Simulation summary

[r2SCAN+rVV10] Re 3-atom cluster on dimerized Si(100)-(2×1) carrying a single H on every dimer atom, lowest form found, including any reaction with the surface (remark: this method missed its lab check; an atom lies within the surface; may include a change of the surface itself; it reacts with the surface, and a lower structure may well be missing): energy gain per atom on clustering of isolated adatoms (positive if clustering is favourable) = 0.57 eV
[RPBE] Mn diffusion along the Cu(111)/O-terminated α-Al2O3(0001) coincidence interface, matched at 13:4 surface cells, rotated by 13.9°, Al2O3 strained by -4.2% and -4.2% (remark: the same calculation in r2SCAN missed its lab check; an idealized interface; metastable, as the host can rebuild around the defect): substitutional manganese–copper vacancy pair energy relative to the most stable manganese state there = 0.00 eV
[optB88-vdW//rev-vdW-DF2] Ru(chd)(CO)3 adsorbed on Ru/Si-terminated CsCl-type RuSi(110), chd: 1,3-cyclohexadiene (remark: the same calculation in rev-vdW-DF2 missed its lab check on binding energies): harmonic-oscillator adsorption free energy at 10 Pa, 200 °C = -0.34 eV, harmonic-oscillator adsorption free energy at 10 Pa, 300 °C = -0.03 eV, harmonic-oscillator adsorption free energy at 10 Pa, 400 °C = 0.27 eV
[binary-encounter-Bethe (BEB) theory on Hartree-Fock orbitals with an ωB97M-V threshold] gaseous Al(OH)3, name: trihydroxoaluminium (remark: this method missed its lab check): peak total electron-impact ionisation cross-section = 7.74 Å²
[ωB97M-V/SMD//B3LYP-D4] the first transition state in the aqueous cleavage of the Si-O bond of Si(OH)3-OH by acid hydrolysis with H3O⁺, 6 further explicit waters, etchant at 1 mol/L, associative path; at this point: Si-O forms and H transfer: Wiberg bond order between the central Si and the leaving O = 0.55, intrinsic atomic orbital (IAO) charge on the Si center = 1.91 e, leaving O atom charge (IAO) = -0.75 e, Si-O Wiberg bond order (forming bond) = 0.22
[HSE06 on r2SCAN geometries] amorphous In-Ga-Zn oxide (In:Ga:Zn = 3:1:2), O atom (bonded to 1 In and 2 Ga; 3.02 Å from the defect) at interstitial H (charge +1; as a hydroxyl; nearest metals Zn at 2.3 Å, Zn at 2.5 Å, Zn at 2.8 Å, Ga at 3.1 Å and Zn at 3.1 Å) (remark: such values missed their lab check; a learned potential made the glass): ¹⁷O C_Q = 5.56 MHz
[r2SCAN ΔSCF] amorphous indium gallium zinc oxide with an atomic ratio of In:Ga:Zn = 1:4:1, O atom (of those within 4 Å) whose 1s level changes most at an O vacancy (charge +2) (remark: not checked against measurements; a learned potential made the glass; without the cell's charged background, about 0.2 eV higher per unit of positive charge; most sites include a lasting rearrangement of the glass): mean O 1s binding-energy shift of the 3 sites coordinated by 2 In and 2 Ga, referenced to the mean for O in the defect-free film = 0.28 eV, mean O 1s binding-energy shift of the 5 sites coordinated by 1 In and 2 Ga, referenced to the mean for O in the defect-free film = -0.11 eV, site-averaged O 1s CLS in 1 In + 1 Ga + 1 Zn coordination (3 sites, site BE minus mean O BE in the defect-free film) = -0.21 eV
[r2SCAN-D4//ωB97X-D3(BJ)] gas-phase dissociative ionization e⁻ + La(NH2)(NEtMe)2 → La(NH2)(NEtMe) + NEtMe⁺ (rearranged) + 2 e⁻ (remark: not checked against measurements): thermodynamic threshold (T = 0 K) = 8.57 eV
[RPBE//rev-vdW-DF2] H adsorbed on the Si-terminated (112) surface of tetragonal WSi2 with 7.2 preadsorbed O atoms per nm², 1.24 nm² cell (remark: the same calculation in rev-vdW-DF2 missed its lab check on clean surfaces; the surface itself rearranges; the layer rearranges into a lower form than its reference; the search may have missed a lower arrangement of the layer; may include a further rebuilding of the surface): E_f [reference species: H2(g)] = -0.36 eV, change in adsorbate binding energy from the clean surface (positive = weakened, negative = strengthened) = 0.16 eV
[r2SCAN+rVV10] a-ZrF4, reaction Zr* + F* + SiBr4(g) → ZrBr* + SiFBr3(g) at a top Zr atom (originally bonded to 6 F), 1.39 nm² cell (remark: not checked against measurements; one site of one small amorphous model): reaction energy of the ligand's uptake = -0.31 eV
[PBEsol (partly with r2SCAN force constants) + T-matrix and Boltzmann transport] wurtzite AlN in P63mc, Mo on Al's site, charge -1, 4 unpaired electrons, no free-carrier scattering, 1e20 defects/cm³ (remark: the same calculation in r2SCAN missed its lab check on dopants that give free carriers; the defect's scattering is probably a little low; leaves out scattering by the defect's spin or reorientation; rough, as an atom is too loosely held to be harmonic; rough, as its distortion may be an artifact of one k-point): κ_L (⊥ c, 300 K) = 93.1 W/m-K, lattice contribution to the thermal conductivity in the c direction at 300 K = 101 W/m-K
[r2SCAN + T-matrix and Boltzmann transport] beta-Ga2O3 in C2/m, Nb on Ga's site, octahedral Ga site, charge +1, 1 unpaired electron, no free-carrier scattering, 1e20 defects/cm³ (remark: this method missed its lab check on dopants that give free carriers; leaves out scattering by the defect's spin or reorientation): mean phonon-defect scattering rate τ⁻¹ at 1.5 THz from the mass perturbation V_M alone = 0.052 ns⁻¹, mean phonon-defect scattering rate τ⁻¹ at 2 THz from the mass perturbation V_M alone = 0.21 ns⁻¹, mean phonon-defect scattering rate τ⁻¹ at 3 THz from the mass perturbation V_M alone = 1.4 ns⁻¹, mean phonon-defect scattering rate τ⁻¹ at 4 THz from the mass perturbation V_M alone = 8.2 ns⁻¹, mean phonon-defect scattering rate τ⁻¹ at 6 THz from the mass perturbation V_M alone = 6.0 ns⁻¹
[HSE06] monoclinic HfO2 in P2_1/c, No. 14, Cu-Lu pair (Cu_i–Lu_Hf), charge +1, spin 1/2, about C1 symmetry, nucleus: O with 1 Cu at 1.91 Å and 3 Hf at 2.13 to 2.19 Å, 1.91 Å from the atom with the most spin: oxygen-17 hyperfine interaction tensor eigenvalue closest to zero = -16.3 MHz, ¹⁷O A-tensor eigenvalue of intermediate magnitude = -16.4 MHz, ¹⁷O A-tensor eigenvalue of largest magnitude = -66.5 MHz, core-polarization contribution to the ¹⁷O isotropic hyperfine coupling constant = 13.3 MHz
[PBEsol] Al,Ta-codoped polar orthorhombic ZrO2 (Pca2₁) with 6.25% Al and 6.25% Ta on the cation sites, (001) film at 0% biaxial strain, one quasi-random Zr28Al2Ta2O64 cell, uniform polarization reversal through the tetragonal structure (remark: not checked against measurements): ΔE_sw (switching barrier) = 29.2 meV per formula unit, energy of the switched state referenced to the as-built state, dopants staying on the same sites = 2.8 meV per formula unit, ½ΔP on switching, c-axis component = 48.3 μC/cm2
[RPBE//r2SCAN+rVV10] ZnF2(110) + 1 ZnF2 unit, ligand transfer F* + SiCl4 → Cl* + SiFCl3, which hands Cl to the added Zn atom (originally bonded to 5 F), 1.65 nm² cell (remark: r2SCAN+rVV10 missed its lab check on barriers; a barrierless path may exist): activation energy from the adsorbed state = 0.03 eV, ΔE_TS (relative to the separated reactants) = 0.42 eV, reverse barrier from the adsorbed products = 1.06 eV
[r2SCAN on r2SCAN+rVV10 geometries] hydroxylated monoclinic ZrO2(-111), with 4.5 bridging OH per nm², surface O atom (bonded to 3 Zr, and to C of the adsorbate; 1.2 Å below the adsorbate-free surface's top heavy atom) beside intact adsorbed CO2, coverage 0.75 per nm² (remark: a bond of the surface opens): ground-state Bader charge of O = -1.30 e, atoms-in-molecules (AIM) charge on O with the core vacancy present and its charge counted = -0.78 e
[PBE0-D3(BJ)/SMD//B3LYP-D4] aqueous oxidation of the Si-H bond of Si(OSiH3)(SiH3)2-H (a cluster model of silicon's native oxide) by peracetic acid with HF, 3 further explicit waters, etchant at 1 mol/L, its parts already together, an alternative to the lowest path found, one-step oxidation (remark: this method missed its lab check): Gibbs free energy barrier at 25 °C (largest rise from the reactants or any preceding minimum) = 116.7 kJ mol⁻¹
[ωB97M-V/SMD//B3LYP-D4] Si–N bond cleavage in the silicon nitride cluster model Si(NHSiH3)2(NH2)-NHSiH3 by HF with H3PO4 in aqueous solution, 3 further explicit waters, etchant at 1 mol/L, its parts already together, associative path (remark: this method missed its lab check; the change with temperature is unreliable; ωB97M-V's Si-N barriers are far below those from measured etch rates): Gibbs free energy barrier at 80 °C (largest rise from the reactants or any preceding minimum) = 34.3 kJ mol⁻¹, log10 k (Eyring, per bond, k in s⁻¹, 80 °C, 1 M preassociated etchant) = 7.8, Gibbs free energy barrier at 160 °C (largest rise from the reactants or any preceding minimum) = 52.1 kJ mol⁻¹, log10 k (Eyring, per bond, k in s⁻¹, 160 °C, 1 M preassociated etchant) = 6.7
[r2SCAN] vacant O site near the boundary between non-crystalline Al2O3 and non-crystalline SiO2, 5.2 Å into the amorphous Al2O3 from interface 1 (remark: one site in one model; a metastable level in HSE06; the glass itself may hold the carrier; a nearby site is lower; a lower state of another sort isn't counted; includes a wider rearrangement of the stack; a lower structure may be missing; the same calculation in HSE06 missed its lab check): Fermi level above the amorphous Al2O3 VBM at which charge states +2 and +1 have equal formation energy = 3.78 eV
[r2SCAN+rVV10] bare Pt(111), N atom (bonded to 3 H, and to Pt of the surface) of intact adsorbed NH3, coverage 0.94 per nm²: bond distance R(N–H) = 1.02 Å, bond length between adsorbate N and surface Pt = 2.10 Å, Δz above the uppermost heavy atom of the adsorbate-free surface = 2.2 Å
[ωB97M-V//ωB97X-D3(BJ)] SiH3N(CH3)2 + BBr3 → SiH2BrN(CH3)2 + BHBr2 (gas-phase ligand exchange): Eckart tunnelling correction κ for the highest-energy TS at 100 °C = 1, Eckart tunnelling correction κ for the highest-energy TS at 200 °C = 1, Eckart tunnelling correction κ for the highest-energy TS at 300 °C = 1, Eckart tunnelling correction κ for the highest-energy TS at 400 °C = 1
[r2SCAN] amorphous gallium zinc oxide with an atomic Ga:Zn ratio of 2:1, O atom (bonded to 2 Ga and 1 Zn; 2.78 Å from the defect) at an O vacancy holding one H (charge +1; as H on metal; the missing O was bonded to 2 Ga and 2 Zn; nearest metals Ga at 1.7 Å, Ga at 2.2 Å, Zn at 2.5 Å, Zn at 2.5 Å and Zn at 2.9 Å) (remark: not checked against measurements; a learned potential made the glass; without the cell's charged background, about 0.2 eV higher per unit of positive charge; with the core hole its sign may differ): initial-state O 1s binding energy relative to the average for oxygen in the defect-free film = 0.07 eV, initial-state oxygen 1s core-electron binding energy minus that of the same atom without the defect = 0.43 eV
[r2SCAN+rVV10//rev-vdW-DF2] reaction Ti(N(CH3)2)2Cl2(g) + 6 SiH3Cl(g) → TiSi2(s) + 4 SiH2Cl2(g) + 2 CH3NCH2(g) + 6 H2(g) (remark: this method missed its lab check, putting depositions too far uphill): electronic contribution to the reaction energy = 2.72 eV, ΔG_rxn (200 °C, each gas at 1 bar) = -0.46 eV, ΔG_rxn (300 °C, each gas at 1 bar) = -1.02 eV, ΔG_rxn (400 °C, each gas at 1 bar) = -1.59 eV
[r2SCAN-D4//ωB97X-D3(BJ)] gas-phase proton-transfer reaction MoO2Cl2 + PH3 → MoO2(PH2)Cl + HCl (remark: the same calculation in ωB97M-V missed its lab check on transition metals' reaction enthalpies): ΔH_rxn at 298 K = 82.4 kJ mol⁻¹
[LAK with a full core hole on r2SCAN geometries] amorphous InGaZnO4 (cooled at 3 K/ps), O atom (of those within 4 Å) whose 1s level changes most at an O vacancy (charge +2) (remark: such values missed their lab check; a learned potential made the glass; some sites aren't minima in HSE06; some sites include a lasting rearrangement of the glass): site-averaged O K-edge XANES centroid for O coordinated by 1 In + 1 Ga + 1 Zn (4 sites, range 528–548 eV, broadening 1 eV, aligned to the experimental ZnO peak) = 538.51 eV, site-averaged O K-edge XANES centroid for O coordinated by 1 In + 1 Ga + 2 Zn (4 sites, range 528–548 eV, broadening 1 eV, aligned to the experimental ZnO peak) = 538.68 eV, E_onset(defect) − E_onset(defect-free) for the O K edge of the same atom, averaged over 38 sites = -0.20 eV, displacement of the oxygen K-edge absorption threshold energy from the same atom's defect-free value, minimum over 38 sites = -1.60 eV, highest value over 38 sites of the oxygen K-edge X-ray absorption onset shift, referenced to the same atom without the defect = 1.13 eV, 1σ(ΔE_onset) for O K-edge absorption over 38 sites = 0.60 eV
[r2SCAN ΔSCF] 4H-CSi, Ti-P pair (TiSi–PC), 4H polytype, charge +1, on the C site with 4 Si at 1.89 Å and the Si site with 4 C at 1.88 to 1.89 Å, atom: C with 3 Si at 1.85 to 1.88 Å and 1 Ti at 1.98 Å, 2.0 Å from the defect (remark: such values missed their lab check): carbon 1s core-electron binding energy minus its value at the same site in the defect-free lattice = -0.17 eV, C 1s core-level binding energy shift relative to the average over C sites in the perfect crystal = -0.19 eV, initial-state contribution to the C 1s core-level shift relative to the same site in the perfect crystal = 0.05 eV, final-state contribution to the C 1s core-level shift relative to the same site in the perfect crystal = -0.22 eV
[B3LYP-D4/C-PCM with 12 explicit outer waters] [Hf(C6H8N3O2)(OH)3(H2O)] in water, capped octahedral, singlet, ligand bound by 1 amine N, 1 carboxyl O and 1 ring N, protonated at ring N; ligand, in any protonation state: L-histidinate: mean Hf–O_carboxyl distance = 2.225 Å, mean coordination bond length ⟨Hf–N(ring)⟩ = 2.371 Å, average Hf–N(amine) bond length = 2.371 Å, average Hf–OH bond length = 2.065 Å, average Hf–O_w bond distance = 2.338 Å, number of hydrogen bonds accepted from the solute by outer-shell water molecules = 4
[r2SCAN+rVV10] (001)-oriented polar orthorhombic Hf0.5Zr0.5O2 (space group Pca2_1) between short-circuited titanium-terminated TiN(111) electrodes, 8 cation planes thick, ordered alloy, rock-salt TiN strained to fit the film, abrupt single-domain model, polarization counted from cubic fluorite, with Nb in place of the metal of the electrode's first plane at its top interface (remark: not checked against measurements): ΔΦ_Bn (mean of top and bottom interfaces, up minus down polarization) = 0.72 eV, E_up − E_down per unit area = -0.42 J m⁻², top electrode (TE) bias at which neither polarisation direction is energetically favoured (first-order approximation) = 0.38 V
[rev-vdW-DF2] Si3H8* ⟶ SiH3SiH2SiH2* + H* on a 15.8 nm⁻² Si-precovered, Si-terminated PtSi(011) surface (b < a < c), 1.58 nm² cell (remark: this method missed its lab check on clean surfaces' barriers; the search may have missed a lower arrangement of the layer): forward activation barrier from the adsorbed reactant = 0.71 eV, transition-state energy relative to the gas-phase reactant = 0.15 eV
[r2SCAN] Pd2Si in P-62m, No. 189, suspended (10-10)-oriented film, 1.68 nm in thickness,, 21 atomic layers, both faces Pd-terminated and cut 0.34 Å above the next Si layer (remark: this method missed its lab check on elements' work functions): work function Φ = 4.65 eV
[harmonic transition-state theory on r2SCAN+rVV10//rev-vdW-DF2] reaction Rh(EtCp)(cod)* → Rh(EtCp)* + cod* on Rh(111) precovered with 5.7 CO per nm², 1.57 nm² cell, cod: 1,5-cyclooctadiene (remark: the same calculation in rev-vdW-DF2 missed its lab check on clean surfaces' barriers; the barrier may be too high, as the path starts above the reactants' lowest state; any barrier to entering the layer is left out; DFT didn't follow the whole path; the slab's lower magnetic state isn't used; may be too fast, as any rise to the separated fragments isn't counted): log10(reaction probability per collision from the gas) at 300 °C, site blocking by the layer ignored = 0.0
[rev-vdW-DF2] bare Ir(111), ordered monolayer of the alkyne C12H5F17 (R-C≡CH → RCC* + ½ H2, R = 1H,1H,2H,2H-perfluorodecyl) (remark: this kind of calculation missed its lab check): surface coverage that minimizes the energy per molecule (out of 2.24, 2.62 and 3.14) = 2.62 molecules/nm²